First-principles data

DFT (PBEsol) gives HfLuGe₄ in Pm, No. 6 (remark: doubtful: it relaxed to a cell whose proportions differ from the given one's by over 8%) a Debye temperature derived from elastic moduli of 339.8 K.
DFT (PBEsol) gives CdLiCsTe₂ in I4̄m2, No. 119 a Debye temperature derived from elastic moduli of 160.5 K.
DFT (PBEsol) gives AuAsS in Pnma, No. 62 a Debye temperature derived from elastic moduli of 144.4 K.
DFT (PBEsol) gives ZnCdLi₂Sb₂ in R3m, No. 160 a Debye temperature derived from elastic moduli of 255.8 K.
DFT (PBEsol) predicts that MgTiAuCu in F-43m has a Debye temperature derived from elastic moduli of 310.3 K.
DFT (PBEsol) gives SrN2 in I4/mmm a Debye temperature derived from elastic moduli of 400.7 K.
HSE06 hybrid DFT predicts that AgPdZr₄ in Cmmm, No. 65 has a Debye temperature derived from elastic moduli of 315.5 K.
HSE06 hybrid DFT predicts that PbIn₂MgCl₆ in R3, No. 146 has a Debye temperature derived from elastic moduli of 135.3 K.
HSEsol gives In2AlNAs2 in P3m1 a Debye temperature derived from elastic moduli of 294.9 K.
DFT-LDA gives Au₂RhRu in I4̄m2, No. 119 a Debye temperature derived from elastic moduli of 279.1 K.
DFT (PBEsol) gives CuPt-ordered GaP₀.₅As₀.₅ in R3m, No. 160 a Debye temperature derived from elastic moduli of 377.2 K.
DFT (PBEsol) gives BaSrCdB2O6 in Cm a Debye temperature derived from elastic moduli of 377.6 K.